Mn₂RuAl₂Ga in I4mm by GGA-PBEsol (remark: doubtful: the cell and its end members may not have kept one structure) => mixing enthalpy with respect to P4/mmm Mn₂RuAl₃ and P4/mmm Mn₂RuGa₃ -5.906 meV per atom
Mn₄Ru₂AlGa₅ in I4mm by optB88-vdW (remark: not the ground state; doubtful: it includes the strain energy of another functional's geometry) => mixing enthalpy with respect to P4/mmm Mn₂RuAl₃ and P4/mmm Mn₂RuGa₃ -2.486 meV per atom